First-principles data

| Compound | Space group | Case | Theory | Density of states within about 0.4 eV of the Fermi level [states/eV per atom] |
|---|---|---|---|---|
| YRh$_{4}$Ga$_{2}$Al | R$\bar{3}$m, #166 | neutral Rh-site vacancy (11-fold site), 32-atom supercell | r2SCAN+SOC | 0.305 |